Computed values

We ran r2SCAN on an O atom (bonded to 2 In, 1 Ga and 1 Zn; 3.20 Å from the defect) at an O vacancy (charge 0; the missing O was bonded to 2 In and 1 Ga; nearest metals Ga at 1.6 Å, In at 1.8 Å, In at 2.4 Å, Ga at 3.4 Å and In at 3.6 Å) in low-density a-InGaZnO₄ (ρ = 4.75 g/cm³) (remark: such values missed their lab check; a learned potential made the glass) and found that its C_Q(¹⁷O) is -2.93 MHz and its EFG asymmetry parameter η is 0.76.